crystal, symmetry, method, cell volume per atom [A^3/atom]
Sr3ZnNb2O9, P-3m1, r2SCAN, 12.9